formula & symmetry & system & theory & remark & result & measured \\
\hline
B-Ta2O5 & C2/c & (001) facet, 8.0 Å film & GGA-PBEsol & - & CBM depth below vacuum 5.42 eV & Ta2O5 (phase not stated): electron affinity 3.3 eV \\
Zn5Mg2O7 & C2/m & silver-on-zinc substitution (site 1 of 3), 1 in 15 & DFT-LDA & - & total spin moment per cell 0.999 Bohr magnetons; maximum spin magnetic moment on a single atom 0.348 Bohr magnetons & - \\
AgNbTaF12 & P1 & - & SG4 & - & theoretical electronic band gap 0.00 eV & - \\
NbZr2Te6 & C2/m & - & HISS & - & DOS within ~0.2 eV of EF 0.371 states/eV per atom & - \\
SnPd2Se3 & P-3 & neutral neon at an interstitial site, 36-atom cell & r2SCAN+SOC & - & DOS within ~0.4 eV of EF 0.471 states/eV per atom & - \\
Rh2MgSi & Fm-3m & - & DFT-LDA & doubtful: it includes the strain energy of another functional's geometry & E_f -0.79 eV per atom & - \\
GaMg3 & R-3m & neutral gallium-site vacancy (site 2 of 2), 32-atom cell, Mg-rich & r2SCAN+SOC & doubtful: it includes the strain energy of another functional's geometry & defect formation enthalpy ΔHf 1.10 eV & - \\
IrNbSr & P4/nmm & hafnium-on-niobium substitution, 1 in 8 & r²SCAN & - & DOS within ~0.4 eV of EF 0.780 states/eV per atom & - \\
InCuSeS & Cc & - & r²SCAN & - & E_f -0.61 eV per atom & - \\
CdPd3 & Pm-3m & - & OFR2 & - & DOS within ~0.4 eV of EF 0.879 states/eV per atom & - \\
AuSb & Pnma & (100) facet, 12.3 Å film & HSE & - & workfunction 4.40 eV & - \\
Cd4MgS3Se2 & Cm & lithium-on-cadmium substitution (next to 4 Se), 1 in 12 & HSE & - & theoretical maximum gap around the Fermi energy 1.866 eV; theoretical E_LUMO − E_HOMO 0.000 eV & - \\